Calculated properties

We ran DFT-PBEsol on the (1 0 1) face of FeMn<sub>4</sub>Ti<sub>5</sub> [P4/mmm] (5.8 Å film) (remark: doubtful) and found that its work function φ is 3.67 eV.